Fe3Ga5O12 (P21) by r2SCAN → magnetization M 0.00 μ_B/atom